Simulation summary

surface-fluorinated monoclinic HfO₂(001) bearing 7.6 bridging fluorine atoms per square nanometer, F atom (bonded to B, and to Hf of the surface; one of 2 alike) of intact adsorbed BF3, areal coverage of 0.95 per square nanometer by r2SCAN on r2SCAN+rVV10 geometries (remark: one of several forms of this termination; the surface is metastable, as it has a lower form) => Bader charge of F (ground state) -0.81 e, Bader charge of F (with the core hole, counting its charge) -0.02 e, adsorbate's gain of Bader electrons with the core hole (which overstates the charge transfer) 0.17, range of the initial-state F 1s shifts over the like atoms (highest less lowest) 0.22 eV